First-principles data

crystal & symmetry & system & functional & remark & result \\
\hline
4H-silicon carbide & - & nitrogen interstitial next to a hydrogen interstitial (N(i)–H(i)), 4H polytype, charge +1, Cs symmetry, local vibrational mode: the 5th highest of 5, in a phonon gap & r²SCAN & - & squared amplitude of the normalized mass-weighted eigenvector on a C atom 1.09 Å from the defect H 0.34; fractional contribution of a nearby silicon atom to the kinetic energy of the mode (greater of 2 such contributions) 0.12; squared amplitude of the normalized mass-weighted eigenvector on a nearby Si atom (smaller value of 2 such atoms) 0.11; kinetic energy distribution (KED) fraction for the N atom in the defect 0.09; squared amplitude of the normalized mass-weighted eigenvector on a Si atom 1.76 Å from the defect N 0.06; kinetic energy distribution (KED) fraction for the H atom in the defect 0.03 \\
monoclinic HfO2 & P21/c & Ti on Hf's site next to interstitial N, charge +3, C1 symmetry, local vibrational mode: the 2nd highest of 2 & r²SCAN & the structure may be metastable in r2SCAN; may lie within the host's longitudinal optical band & kinetic energy distribution (KED) fraction for the N atom in the defect 0.47; fraction of the mode's kinetic energy on one O atom 1.40 Å from the defect N atom 0.20; fraction of the mode's kinetic energy on one O atom 1.44 Å from the defect N atom 0.05; fraction of the mode's kinetic energy on one O atom 1.43 Å from the defect N atom 0.02 \\